First-principles data

1. CrMnSe2 (space group Pmc2_1, orthorhombic): r2SCAN+rVV10 enthalpy of formation -0.63 eV atom⁻¹
2. CuCrS2 (space group R-3m): DFT-r2SCAN enthalpy of formation -0.73 eV atom⁻¹
3. AuLaO (space group P4/nmm, tetragonal): DFT-PBE enthalpy of formation -2.22 eV atom⁻¹
4. Lu2Mn3Ni14 (space group R-3m): DFT-r2SCAN enthalpy of formation -0.21 eV atom⁻¹
5. RbTaB2O6 (space group R-3m, rhombohedral): DFT-r2SCAN enthalpy of formation -2.77 eV atom⁻¹
6. caesium fluoride (CsF) (space group I4/mcm, tetragonal), spin polarization neglected: DFT-r2SCAN enthalpy of formation -2.80 eV atom⁻¹ [measured: CsF (B1, Fm-3m): formation enthalpy -554.7 kJ/mol (298.15 K)]
7. SnAg2Mg (space group Pmmn, orthorhombic): DFT-PBE enthalpy of formation -0.13 eV atom⁻¹
8. MgMoN2 (space group P63/mmc): DFT-PBE enthalpy of formation -0.88 eV atom⁻¹
9. TiLiNS (space group Pmmn, orthorhombic): r2SCAN+rVV10 enthalpy of formation -1.59 eV atom⁻¹
10. BiMgBa2Sb (space group Cmc2_1, orthorhombic): DFT-HSE06 enthalpy of formation -1.06 eV atom⁻¹
11. BeGd2O4 (space group Pna2_1, orthorhombic): DFT-r2SCAN enthalpy of formation -3.43 eV atom⁻¹
12. TiAlCsO4 (space group F-43m, cubic): r2SCANh enthalpy of formation -3.09 eV atom⁻¹
13. In9Ni2K (space group P6/mmm, hexagonal): DFT-r2SCAN enthalpy of formation -0.20 eV atom⁻¹
14. VFeMnO4 (space group P4_122, tetragonal): r2SCAN+U enthalpy of formation -2.10 eV atom⁻¹
15. potassium pyrosulphate (K2S2O7) (space group Cm, monoclinic): DFT-PBE enthalpy of formation -1.61 eV atom⁻¹ [measured: K2S2O7 (C2/c): formation enthalpy -1986.6 kJ/mol (298 K)]
16. Al3GaV2Zr3 (space group P6_3/mcm, hexagonal): DFT-r2SCAN enthalpy of formation -0.38 eV atom⁻¹